DFT results

Crystal	Space group	System	Functional	Remark	Result	measured
CaNi3Si2	P6/mmm	Sr replacing Ca (Sr_Ca), 1 in every 6 substituted	LDA	-	density of states within about 0.4 eV of the Fermi energy 0.559 states/eV per atom	-
Zn5Se4Te	Cm	Fe substituting for Zn (next to 3 Se and 1 Te), 1 in 15	HSE06	-	calculated largest energy gap near the Fermi level 1.871 eV; calculated occupied-unoccupied gap 1.871 eV; total spin moment per cell 4 Bohr magnetons; maximum site-projected spin moment 3.591 Bohr magnetons	-
Y3Al	Pm-3m	(111) surface, 8.2 Å film	HSE06	-	WF 3.58 eV	-
Cs2Sb2Al2O7	P-3m1	(10-11) slab, thickness t = 8.7 Å	PET-OMat-S (machine-learned potential)	-	surface energy per unit area 0.64 J m-2	-
SrScSb	P4/nmm	-	PET-OMat-S (machine-learned potential)	-	incompressibility 38 GPa	-
MgPd2Ag6	C2/m	-	MACE-MPA-0 (machine-learned potential)	-	incompressibility 90 GPa	-
In7GaAs5Sb3	R3m	neutral As-on-In antisite (site 5 of 7), 48-atom cell	r2SCAN	-	average outward relaxation of the first-neighbor shell around the defect -0.017 Å; maximum change in position of a host atom 0.098 Å	-
Ag5In	R3m	-	r²SCAN+rVV10	doubtful	density of states within about 0.4 eV of the Fermi energy 0.233 states/eV per atom	-
Mn4Co4Si3Ge	Pm	-	PET-OMat-S (machine-learned potential)	-	enthalpy of formation -0.41 eV atom⁻¹	-
cubic double perovskite Cs2KInCl6	-	(110) slab, thickness t = 7.7 Å	HSE06	-	EA 2.46 eV	-
TiAl	R-3m	-	r²SCAN+D3(BJ)-ATM	-	atomic volume 16.6 A^3/atom	-
Ta2NbRu	Fm-3m	(110) slab, thickness t = 11.3 Å	r2SCAN	-	average nearest-neighbor distance ⟨dNN⟩ 2.707 Å; extent of the slab's atomic coordinates along the surface normal 9.330 Å; shortest interatomic distance 2.653 Å	-
Ca2Ni4InSb3	C222	Sr substituting for Ca, 1 in 6	HSE06	doubtful: it includes the strain energy of another functional's geometry	substitution energy -0.05 eV	-
LaCu2F6	C2/m	-	r²SCAN+D4	-	atomic volume 14.6 A^3/atom	-
Y2IrRh	Fm-3m	Au replacing Ir (Au_Ir), 1 in every 8 substituted	r2SCAN	-	a-axis lattice constant 6.852 Å; average bond length at the dopant site (8 nearest neighbors) 3.021 Å; ΔV/V (per-atom volumes) 0.919 %	-
GaAlN2	Pca21	(100) surface, 13.6 Å film	WC	-	ionization potential 5.70 eV	-
MnGe	P6/mmm	-	optB86b-vdW	-	net spin moment 0.96 Bohr magnetons per atom	MnGe (B20, P213): saturation moment per atom 0.95 μB (in a saturating field, 5 K, approximate; field-induced technical saturation above about 13 T, helimagnet, magnetization curves)
Zn3SSeTe	Imm2	-	PET-OMAD-S (machine-learned potential)	-	isotropic shear modulus μ (Hill approximation) 26.46 GPa; VRH-averaged elastic modulus E 69.28 GPa; isotropic Poisson ratio (VRH) 0.309; polycrystalline longitudinal sound velocity 4.283 km/s; isotropic aggregate VS 2.251 km/s; Debye characteristic temperature from elastic data 263.4 K	-
In3Al5N8	Cm	-	r2SCAN	-	a-axis lattice constant 12.01 Å; unit cell dimension b 3.250 Å; unit-cell parameter c 11.37 Å	-
Ba2SrNBi	P2/m	-	HSE06	-	calculated largest energy gap near the Fermi level 0.252 eV; calculated occupied-unoccupied gap 0.252 eV	-
Ta2W3S9Se	R3m	neutral W monovacancy (V_W) (site 3 of 3), 45-atom supercell	r²SCAN+rVV10	-	average outward relaxation of the first-neighbor shell around the defect 0.045 Å; maximum change in position of a host atom 0.353 Å	-
Pt5S4	P21/c	-	r2SCAN	-	mass density 12.07 g/cc; average nearest-neighbor distance ⟨dNN⟩ 2.356 Å; a-axis lattice constant 6.432 Å; unit cell dimension b 4.486 Å; unit-cell parameter c 10.74 Å; β (conventional cell) 101.6 degrees	-
SrIr2CuGa4	R-3m	(11-20) slab, thickness t = 4.2 Å	vdW-DF-cx	-	WF 3.04 eV	-
TiPdIn	P63/mmc	neutral Pd-on-Ti antisite, 36-atom cell, from the pure elements	r²SCAN+SOC	doubtful: it includes the strain energy of another functional's geometry	formation energy E_f -0.11 eV	-
ZnAlAsS	R3m	(11-20) surface, 3.9 Å film	N12	doubtful: it includes the strain energy of another functional's geometry	surface energy per unit area 0.41 J m-2	-
Mg6Se4TeS	Cm	-	r2SCAN	-	harmonic mean of the directional hole effective masses 0.597 m0; isotropic shear modulus μ (Hill approximation) 17.66 GPa; VRH-averaged elastic modulus E 47.33 GPa; E_mix (ref. Mg3Se2Te and Mg3Se2S, both P3m1) 2.528 meV per atom; isotropic Poisson ratio (VRH) 0.340; polycrystalline longitudinal sound velocity 4.751 km/s	-
Fe2Ir9Rh	P4/mmm	neutral Ir-on-Fe antisite defect (Ir_Fe), 48-atom supercell	r2SCAN	-	density of states within about 0.4 eV of the Fermi energy 0.907 states/eV per atom; spin polarization P close to the Fermi level 9.10 %; total spin moment per cell 22.01 Bohr magnetons; maximum site-projected spin moment 3.258 Bohr magnetons	-
RbGaP	C2/m	neutral native P interstitial (P_i), pure-element reservoirs, 36-atom supercell	r²SCAN+D4	-	formation energy E_f 1.39 eV	-
Sr2Cu4SnGe3	P-4m2	neutral Sr vacancy, 30-atom cell	HSE06	-	density of states within about 0.4 eV of the Fermi energy 0.375 states/eV per atom	-
ferroelectric LiTaO3	R3c	Sb replacing Ta (Sb_Ta), 1 in every 14 substituted	PET-MAD-S 1.6 (machine-learned potential)	-	substitution energy 5.66 eV	-
LaYCu2Si2	P-3m1	(11-20) surface, 8.3 Å film	r2SCAN	doubtful: the cells may differ in a second way, such as a distortion that only some of them made, so their differences needn't come from the stated change	surface energy per unit area 1.51 J m-2	-
Nb8V2Mo	C2/m	-	MACE-MPA-0 (machine-learned potential)	-	incompressibility 176 GPa	-